{"compound": "an O vacancy in amorphous InGaZnO4 (cooled at 3 K/ps)", "system": "mean over sites", "method": "HSE06 (relaxed in HSE06)", "remark": "a learned potential made the glass; probably too shallow; leaves out levels buried in the valence band, so may be too shallow; some of its traps are shallow in r2SCAN, and may ionise in a larger cell", "filled Kohn-Sham defect level relative to the conduction band minimum, charge 0 [eV]": -1.53}